When Co randomly substituted for Ru in Ru (P63/mmc) (3.1 for every 100 sites of the host lattice, starting from ferromagnetic order) is calculated with LDA on PBEsol geometries, the mean size of an atom's magnetic moment is 0.00 μB and the largest size of an atom's magnetic moment is 0.06 μB.
When vacancy-mediated migration of Be in Ti3SiC2 (P63/mmc) (substitutional on the Si site, paired with V_Si) is calculated with optB86b-vdW on r²SCAN geometries (remark: not checked against measurements; activation energies built on it missed their lab check), the migration barrier (within the (001) plane) is 0.81 eV and the top of the highest hop in which the guest moves (above the lowest guest-vacancy pair) is 0.71 eV.
When scission of surface-bound RhCl(PF3) into surface-bound RhCl and PF3 on Rh(100) is calculated with RPBE//rev-vdW-DF2 (remark: an earlier saddle may be higher), the activation barrier from the adsorbed reactant is 0.34 eV.
We ran ωB97X-D3(BJ) on gaseous BMe2Ph⁺ (doublet, cation of: dimethyl(phenyl)borane) and found that its B-C distance (center to ligand) is 1.566 Å, its smallest C-B-C angle is 118 degrees and its largest C-B-C angle is 124 degrees.
We ran HSE06 on r²SCAN geometries on InGaZnO4 (space group R3m) doped with 1.4×10²¹ cm⁻³ As on 11.1% of the In sites (crystalline, Ga and Zn in distinct layers, ordered neutral dopants, lattice constants fixed at pristine r2SCAN values, dopant site symmetry m, SOC neglected) (remark: not checked against measurements; another form is close in energy, and other methods may prefer it) and found that its calculated mean energy of the As s level in the gap (above the valence band edge) is 1.24 eV, its calculated bottom of the As s level in the gap (above the valence band edge) is 1.20 eV, its calculated top of the As s level in the gap (above the valence band edge) is 1.28 eV, its filling of the As s level in the gap is 100 % and its share on As of the As s level in the gap is 26 %.
When the aqueous cleavage of the Si-O bond of Si(NH2)3-OSiH3 (a cluster model of silicon oxynitride) by HO2⁻ (keeping its O-O bond) (1 M etchant, 3 more waters treated explicitly, associative channel) is calculated with ωB97M-V/SMD//B3LYP-D4 (remark: this method missed its lab check; the change with temperature is unreliable; probably overstates the barrier, as another protonated group would leave first), the Gibbs energy barrier at 80 °C (largest rise from the reactants or any minimum reached first) is 68.7 kJ/mol and the log10 of the Eyring rate per bond in s⁻¹ (80 °C, 1 mol/L of etchant) is 2.7.
We ran ωB97M-V//r²SCAN+rVV10 on the reaction Al* + 3 F* + 3 iPrOH(g) → Al vacancy + Al(OiPr)3(g) + 3 HF(g) at a top Al atom (originally bonded to 5 F) on fivefold-coordinated site on the α-AlF3 (01-12) surface (1.92 nm² slab cell) (remark: r2SCAN+rVV10 missed its lab check on which materials etch) and found that its overall reaction energy per atom removed is 6.88 eV.
When HCO(ads) → CH(ads) + O(ads) on Al/Cu-terminated θ-CuAl2(101) is calculated with optB88-vdW//rev-vdW-DF2 (remark: the same calculation in rev-vdW-DF2 missed its lab check; the surface itself rearranges), the activation barrier from the adsorbed reactant is 0.07 eV.
When the band of the bend of OH bonded to Si (mixed with the motion of the slab's own bonds; Si-O stretch of OH bonded to Si; the 2nd highest in wavenumber of 3 such; one mode per cell) at the reacting site before the step O-H* + Si(nPr)(OMe)3 → O-Si(OMe)3* + C3H8 on OH-terminated amorphous SiO2 (4.1 OH nm⁻²) (1.5 nm² per periodic cell) is calculated with rev-vdW-DF2 (remark: such values missed their lab check in r2SCAN+rVV10; one small patch, and a learned potential made the glass; less sure, as it couples to atoms that were held), the harmonic wavenumber is 851 cm-1.
We ran PBEsol (partly with r²SCAN force constants) + T-matrix on a F_i center in zincblende GaAs (F-43m) (net charge -1 e) (remark: not checked against measurements; the defect's scattering is probably a little low; a charged defect's resonance can depend on the cell's size) and found that its lowest resonant phonon-scattering frequency (sharp or broad, from the scattering phase shifts) is 1.2 THz.
We ran DD-r²SCAN on Y_Al-Zn_Al in sapphire (Al2O3) (global-minimum configuration found for each charge state) (remark: the supercell may bias an open shell's anisotropy; not checked against measurements) and found that its lowest principal value of the elastic dipole (positive if it expands the crystal) (charge +1, Fermi level at the valence band top) is 28.2 eV, its middle principal value of the elastic dipole (positive if it expands the crystal) (charge +1, Fermi level at the valence band top) is 33.7 eV and its highest principal value of the elastic dipole (positive if it expands the crystal) (charge +1, Fermi level at the valence band top) is 39.6 eV.
We ran optB88-vdW//rev-vdW-DF2 on the surface reaction SiH4* → SiH3* + H* on CsCl-type RuSi (110), Ru/Si-terminated, carrying 13.4 O per nm² beforehand (slab cell with a surface area of 0.97 nm²) (remark: the same calculation in rev-vdW-DF2 missed its lab check on clean surfaces' barriers; the surface itself rearranges; the layer rearranges into a lower form than its reference; it may split as it lands; the layer has a lower arrangement that the search missed; counts from the reactant's rearranged layer; the top may be too high, as its layer is in a higher form than the reactant's; may include a further rebuilding of the surface; DFT didn't follow the whole path; an earlier saddle may be higher) and found that its activation barrier from the adsorbed reactant is 0.67 eV.
We ran rev-vdW-DF2 on an ordered monolayer of the silanetriol C4H12O3Si (O-H* + R-Si(OH)3 → O-Si(OH)2R* + H2O, R = butyl) on 4H-SiC(0001), with one OH on each top Si atom (coverage 4.88 molecules nm⁻², 2 per surface cell) (remark: on the hexagonally stacked one of this polytype's two terraces; the silanes aren't cross-linked) and found that its number of gauche bonds in the tails is 0 per cell, its mean number of bonds to the surface is 1 per molecule and its mean bond length from the molecule's Si to the surface's O is 1.65 Å.
When Al_C-S_C in cubic diamond (C) (charge 0, spin 1/2, about Cs symmetry, nucleus: S with 3 C at 1.71 to 1.72 Å and 1 Al at 2.01 Å, part of the defect and with the most spin) is calculated with r²SCAN on HSE06 geometries (remark: the isotropic part lacks core polarization), the isotropic ³³S hyperfine coupling a is 249 MHz and the axial ³³S hyperfine coupling b (A∥ = a + 2b) is 18.7 MHz.
When Ba on Hf's site next to Zr on Hf's site in monoclinic HfO2 (P21/c) (charge -1, spin 1/2, about C1 symmetry, nucleus: Hf with 7 O at 1.98 to 2.31 Å, 2.29 Å from the atom with the most spin) is calculated with hybrid DFT (HSE06) (remark: this charge is never the stable one), the net spin on the atom (in its Voronoi cell) is -0.013 electrons, the net s spin on the atom (in its PAW sphere) is -0.001 electrons, the net p spin on the atom (in its PAW sphere) is -0.001 electrons and the net d spin on the atom (in its PAW sphere) is -0.012 electrons.
We ran hybrid DFT (HSE06) on Pt on In's site in zinc-blende InP (F-43m) (in its lowest form at each charge) (remark: the spin is unsure) and found that its isotropic principal value of the elastic dipole (positive if it expands the crystal) (charge 0) is -5.7 eV.
We ran PBEsol on HSE06 geometries on Mg on Ti's site next to interstitial H in tetragonal SrTiO3 (I4/mcm) (charge 0, spin 1/2, about C1 symmetry) (remark: this charge is never the stable one; some of the distortion may be the host's own) and found that its net spin on all the H atoms is 0.00 electrons, its net spin on all the Mg atoms is 0.00 electrons, its net spin on all the O atoms is 1.07 electrons, its net spin on all the Sr atoms is -0.01 electrons and its net spin on all the Ti atoms is -0.06 electrons.
When B on Se's site in As2Se3 (C2/m) (on the 4i site with 3 As neighbours at a mean 2.64 Å) is calculated with r²SCAN+rVV10, the distance from the B atom to its nearest neighbour, As (charge +3) is 2.02 Å, the displacement of the B atom from the lattice site (charge +3) is 2.39 Å, the distance from the B atom to its nearest neighbour, Se (charge +1) is 2.04 Å, the displacement of the B atom from the lattice site (charge +1) is 2.03 Å, the distance from the B atom to its nearest neighbour, As (charge -3) is 2.10 Å and the displacement of the B atom from the lattice site (charge -3) is 0.32 Å.
When a surface In atom (bonded to 5 O; 1.4 Å below the adsorbate-free surface's top heavy atom) beside the adsorbed product of the step O-InMe2* + O3 → O-InMe(CH2-OOOH)* (earlier: InMe3 binds at O-H and loses Me as CH4) on hydroxylated bixbyite In2O3(111), with 3.4 bridging OH per nm² (coverage 0.56 per nm²) is calculated with PBEsol ΔSCF on r²SCAN+rVV10 geometries (remark: its lab check passed, but had no case like this; its calibration, in a metal, may not carry over; the product may have lower forms), the core-level In 3d5/2 binding energy (from the vacuum level of the adsorbate-free surface, calibrated to one measured line) is 448.56 eV.
We ran PBEsol + SOC + Landauer transport on the B-doped Σ5 (001) twist grain boundary of fcc Ir (interstitial, 2.71 solute atoms/nm²) (remark: the same calculation in r2SCAN missed its lab check on pure metals' clean boundaries; may not be converged) and found that its specific resistance added to the clean boundary's is 0.029 fΩ m², its specific resistance is 0.641 fΩ m², its mean electron reflection probability is 55.2 % and its Landauer conductance per area is 0.8614 ×10¹⁵ S/m².
We ran DFT (r2SCAN) on an In atom (with a share of the trapped electrons; neighbours O at 2.12, 2.23, 2.36 and 2.39 Å; nearest metal Zn at 2.63 Å; 1.79 Å from the defect) at an O vacancy with one H 4.1 Å away (charge -1; as H on metal; the missing O was bonded to 2 In and 2 Zn; the metals nearest to the vacant site are Zn at 1.6 Å, In at 1.8 Å, In at 2.5 Å, In at 3.1 Å and Zn at 3.3 Å) in amorphous oxide of In and Zn in the atomic ratio 1:1 (remark: such values missed their lab check, which had only other elements; a learned potential made the glass; metals trap two of the electrons, and in HSE06 such forms are almost never as stable as charge +1) and found that its quadrupole coupling C_Q of ¹¹⁵In is -319 MHz and its field-gradient asymmetry η is 0.53.
We ran DFT (r2SCAN) on the B-F pair (interstitial B and F off-centre on a vacant Mo site) in Mo (Im-3m) (108-site supercell, 1.47 Å apart, sharing no host neighbours, B beside 5 Mo, F beside 5 Mo) and found that its change in the relaxation volume on pairing is -7.2 Å³, its largest displacement of a host atom is 0.10 Å, its Bader charge of B is -0.11 e, its shortest B-Mo distance is 2.33 Å, its Bader charge of F is -0.95 e and its shortest F-Mo distance is 2.48 Å.
When gaseous Er(C9H15O2)3(bipy) (C9H15O2 has SMILES CC(C)C(=O)C=C([O-])C(C)C) (derived from the crystal (space group P-1, 4 formula units per primitive cell)) is calculated with rev-vdW-DF2, the dipole moment is 5.98 D, the mean Er-O bond length is 2.286 Å and the mean Er-N bond length is 2.542 Å.
We ran HISS on As on Ga's site near the interface of Al2O3 on cation-terminated In0.5Ga0.5As(001) (9.3 Å into the In0.5Ga0.5As from interface 2, the lower cation-terminated (001) face of In0.5Ga0.5As against Al2O3, at a site bonded to 4 As, Fermi level at the VBM of In0.5Ga0.5As, against grey As and α-Ga) (remark: one site in one model; a hybrid's energy for a metal is a doubtful reference; not checked against measurements) and found that its formation energy (charge +2) is 1.60 eV, its formation energy (charge +1) is 1.88 eV and its formation energy (charge 0) is 2.50 eV.
We ran RPBE on r²SCAN geometries on Mo migration by the vacancy mechanism in Ni3Si (Pm-3m) (on Ni's site, paired with a vacancy of Ni, rich limits set by the pure elements or spontaneous vacancies, ignoring other compounds) (remark: the same calculation in r2SCAN missed its lab check; an upper bound; diffusion in real samples may be far faster) and found that its activation energy of diffusion with equilibrium vacancies (Ni-rich) is 2.11 eV and its activation energy of diffusion with equilibrium vacancies (Si-rich) is 1.54 eV.
When a Zn atom (with a share of the trapped electrons; neighbours O at 2.06 and 2.06 Å; nearest metal Ga at 2.95 Å; 4.62 Å from the defect) at an O vacancy holding one H (charge -1; as H on metal; the missing O was bonded to 2 In, 1 Ga and 1 Zn; nearest metals Zn at 1.9 Å, In at 2.3 Å, In at 2.3 Å, Ga at 2.5 Å and In at 3.4 Å) in amorphous In-Ga-Zn oxide (In:Ga:Zn = 1:2:1) is calculated with DFT (r2SCAN) (remark: such values missed their lab check; a learned potential made the glass; it may ionize in a larger cell; metals trap two of the electrons, and in HSE06 such forms are almost never as stable as charge +1), the quadrupole coupling C_Q of ⁶⁷Zn is 28.8 MHz and the field-gradient asymmetry η is 0.27.
When the reaction Al(CH3)3Cl* → Al(CH3)3* + Cl* on Ni(111) is calculated with harmonic transition-state theory on RPBE//rev-vdW-DF2 (remark: a bond is so stretched that an adsorbate may be little more than its pieces; further bonds break past the saddle), the log10 of the forward rate constant in s⁻¹ (200 °C) is 9.7, the log10 of the forward rate constant in s⁻¹ (300 °C) is 10.3 and the log10 of the forward rate constant in s⁻¹ (400 °C) is 10.6.
When Sb_Si-Si_i in Si-I (M_tot = 0 μ_B at q = +1, M_tot = 1 μ_B at q = 0, metastable state at q = +1) is calculated with hybrid DFT (HSE06) (remark: it has rearranged away from the named sites; such values missed their lab check), the relaxation energy (charge +1, from the geometry of charge 0) is 0.04 eV, the Huang Rhys factor (charge +1, from the geometry of charge 0) is 2.7, the effective phonon energy (charge +1, along the +1/0 configuration coordinate) is 14 meV, the relaxation energy (charge 0, from the geometry of charge +1) is 0.04 eV, the Huang Rhys factor (charge 0, from the geometry of charge +1) is 2.8 and the effective phonon energy (charge 0, along the +1/0 configuration coordinate) is 14 meV.
We ran HSE06 ΔSCF on an added P atom (bonded to 1 O at 1.64 Å and 2 Si at 2.29 Å; 1.1 Å into the Si from the interface) at a Si dangling bond (backed by two Si and one O) with P in place of the Si (charge 0; 1.1 Å into the Si from the interface) in a stack of Si(001) with an overlayer of SiO2 (remark: atoms' shifts narrowly missed their lab check; one small model of the interface) and found that its core-level P 2p3/2 binding energy (from the valence band maximum of Si, calibrated to one measured line) is 129.58 eV.
When H2 at Ni-terminated Ni2Si(100) (δ phase, b < a < c axis convention) precovered by 11.5 H per nm² (slab cell with a surface area of 1.05 nm²) is calculated with r²SCAN+rVV10//rev-vdW-DF2 (remark: the same calculation in rev-vdW-DF2 missed its lab check on clean surfaces), the adsorption energy (negative if bound) is -0.41 eV and the change in adsorption energy from the clean surface (positive if weaker) is 0.32 eV.
We ran r²SCAN on HSE06 geometries on W_Hf-Va_O in ordered Hf0.5Zr0.5O2 (Pc) (spin-1/2 center of approximate C1 symmetry in the -1 charge state, on the O site bonded to 1 Hf and 2 Zr (mean bond length 2.11 Å), polar o-phase, Hf and Zr ordered on alternate (001) planes) (remark: this charge is never the stable one; the ground state is unsure) and found that its net spin on all the Hf atoms is 0.01 electrons, its net spin on all the O atoms is 0.19 electrons, its net spin on all the W atoms is 0.80 electrons and its net spin on all the Zr atoms is 0.00 electrons.
When Er-doped, O-deficient tetragonal Hf0.5Zr0.5O2 (P42/nmc) with Er on 6.25% of cation sites and compensating vacancies on 1.56% of O sites (ε_xx = ε_yy = -2% referred to the polar phase's (001) plane, this phase's own lowest-energy orientation, one SQS realization, Hf15Zr15Er2O63) is calculated with HSE06 on r²SCAN+rVV10 geometries (remark: the same calculation in r2SCAN+rVV10 missed its lab check), the energy relative to the polar Pca21 film is 10.9 meV per formula unit.